formula & case & functional & d$_{min}$(N_ads-Rh_surf) [Å] & largest C-N bond length change upon adsorption [Å] \\
\hline
HNMe2 adsorbed on bare Rh(111) & coverage 1.01 per nm², intact & r²SCAN+rVV10 & 2.15 & 0.022 \\